First-principles data

Task: estimate the HSE result for Cu(Cd) in CdCs2S2 [#72] (1 in 6).
Answer: substitution energy 1.59 eV

Task: estimate the r²SCAN result for Zn(Hg) in SnHgCu2S4 [#121] (1 in 4).
Answer: substitution energy -1.41 eV

Task: estimate the optB88-vdW result for the (001) surface of ZrTi4 [I4/m] (8.3 Å film).
Answer: density of states within about 0.2 eV of the Fermi level 1.923 states/eV per atom

Q: What does HSEsol give for Zr(Ti) in Cr4TaTi [#216] (1 in 4)?
A: The density of states within about 0.4 eV of the Fermi level is 0.407 states/eV per atom.

Task: estimate the PBEsol+D3 result for V(Lu)^× in LuLiRb2Cl6 [#225] (40-atom cell).
Answer: net spin moment of the cell 1 μB and largest spin moment on one atom 0.234 μB

Task: estimate the HSE result for Se(S)^× (site 1 of 2) in Cd3SSeTe [#6] (24-atom cell).
Answer: mean outward shift of the defect site's first shell of neighbours 0.078 Å and largest shift of a host atom 0.101 Å

Q: What does SOGGA11 give for P(Se) (site 2 of 2) in Cu2LuLaO2Se2 [#99] (1 in 8) (remark: doubtful: it includes the strain energy of another functional's geometry)?
A: The substitution energy is 1.22 eV.

Task: estimate the HSE result for the BiKTe2(11-20) surface [#166] (9.0 Å film).
Answer: calculated smallest direct gap 2.040 eV